beta-Si3N4 [P63/m], Ge on Si's site next to P on Si's site, charge -1, atom: N with 1 Si at 1.73 Å, 1 P at 1.74 Å and 1 Ge at 1.83 Å, 1.7 Å from the defect / HSE06 ΔSCF on r2SCAN geometries (remark: such values missed their lab check) / N 1s binding energy shift with respect to the corresponding site in the pristine bulk: -0.46 eV / N 1s core-level binding energy shift relative to the average over N sites in the perfect crystal: -0.36 eV
wurtzite GaN [P63mc], W on Ga's site, net spin 0 μB at charge +3 and 1 μB at charge +2 / DD-r2SCAN + one-dimensional multiphonon theory with HSE06 coupling (remark: from an extrapolated curve; other routes probably dominate; depends on where the coupling is taken; such values missed their lab check badly, and real capture can be far faster) / direct multiphonon electron capture cross-section at 300 K, charge state +3: 3.5e-21 cm²
a-In–Ga–Zn–O with cation ratio In:Ga:Zn = 1:2:1, O atom (bonded to 1 In, 2 Ga and 1 Zn; 2.48 Å from the defect) at an O vacancy holding one H (charge +1; as H on metal; the missing O was bonded to 1 Ga and 3 Zn; nearest metals Zn at 1.7 Å, Zn at 1.9 Å, Zn at 2.1 Å, Ga at 2.7 Å and In at 3.5 Å) / r²SCAN (remark: such values missed their lab check; a learned potential made the glass; the sign means little, as η is near 1) / nuclear quadrupole coupling constant C_Q of ¹⁷O: -2.38 MHz / EFG asymmetry parameter η: 0.98
AlMe3 adsorbed on hydroxylated bixbyite In2O3(111), with 3.4 bridging OH per nm², coverage 0.56 per nm², intact / RPBE-D3//r2SCAN+rVV10 (remark: not checked against measurements; counts from the monomer, though the vapour can be largely dimers; at best metastable, as a reacted form is lower in r2SCAN+rVV10) / electronic adsorption energy ΔE_ads, exothermic negative: -1.59 eV
cleavage of an isolated Ni(C2H4)⁻ ion into Ni⁻ and neutral C2H4 / ωB97M-V//ωB97X-D3(BJ) (remark: not checked against measurements; unsure, as CCSD(T) disagrees; more diffuse functions might bind the anion more) / dissociation energy D_0: 0.13 eV
bare Rh(111), C atom (in CH3Cl2Si; bonded to 3 H and Si) of reacted SiMeCl3 (split into CH3Cl2Si (on Rh) and Cl (on Rh)), coverage 1.01 per nm² / RPBE ΔSCF on r2SCAN+rVV10 geometries (remark: not checked against measurements; other products may be lower) / core-level C 1s binding-energy shift (relative to C bonded to 3 H and Si in gaseous SiMeCl3, after adding the adsorbate-free surface's work function): -1.79 eV
amorphous In-Zn oxide (In:Zn = 1:1), O atom (neighbours Zn at 1.94 Å (which has 4 O), Zn at 1.96 Å (4 O), Zn at 2.04 Å (4 O), Zn at 2.05 Å (4 O); H at 2.23 Å; 2.23 Å from the defect) at interstitial H (charge 0; as H on metal; nearest metals Zn at 1.7 Å, In at 2.1 Å, Zn at 2.4 Å, Zn at 2.9 Å and In at 3.0 Å) / LAK on r2SCAN geometries (remark: a learned potential made the glass; the structure isn't a minimum in HSE06; this form is never the stable one in HSE06) / ¹⁷O isotropic hyperfine coupling constant: -52.4 MHz / smallest-magnitude principal component of the oxygen-17 hyperfine interaction: -29.9 MHz / ¹⁷O hyperfine tensor eigenvalue of second-largest magnitude: -30.3 MHz / principal ¹⁷O HFCC (largest in magnitude): -96.9 MHz
the gas-phase reaction TiF4(NMe3) → TiF4 + NMe3 / ωB97M(2)//PBE0-D3(BJ) (remark: not checked against measurements) / bond dissociation enthalpy (BDE) at 298 K: 96.4 kJ/mol
bare (10-10) face of AlN, C atom (bonded to 2 H, C and S) of intact adsorbed EtSH, coverage 1.08 per nm² / r2SCAN ΔSCF on r2SCAN+rVV10 geometries (remark: not checked against measurements; at best metastable, as a reacted form is lower) / core-level C 1s binding-energy shift (relative to C bonded to 2 H, C and S in gaseous EtSH): -0.54 eV / initial-state part of the C 1s shift (relative to C bonded to 2 H, C and S in gaseous EtSH): 0.98 eV / final-state (screening) part of the C 1s shift (relative to C bonded to 2 H, C and S in gaseous EtSH): -1.52 eV
interstitial Ru in a-Si:H with 10 at.% H, mean over cells' lowest sites / PBEsol on r2SCAN geometries (remark: not checked against measurements; a learned potential made the glass; an electronic state is unsure; charge or spin leaves the guest in some cells) / (+/0) CTL above the VBM: 0.03 eV
amorphous In-Zn-O with In:Zn = 1:2, O atom (bonded to 2 In and 2 Zn; 2.86 Å from the defect) at an O vacancy holding two H (charge +2; as one H on metal and a hydroxyl; the missing O was bonded to 2 In and 2 Zn; nearest metals Zn at 2.0 Å, In at 2.1 Å, In at 2.6 Å, Zn at 3.0 Å and Zn at 3.0 Å) / HSE06 on r2SCAN geometries (remark: such values missed their lab check; a learned potential made the glass) / nuclear quadrupole coupling constant C_Q of ¹⁷O: 2.18 MHz
the gas-phase dissociative electron attachment e⁻ + InEt2(hmds) → InEt2⁻ + hmds, hmds: bis(trimethylsilyl)amido / B2GP-PLYP-D3(BJ)//ωB97X-D3(BJ) (remark: not checked against measurements) / thermodynamic energy threshold E_thr at 0 K: 2.56 eV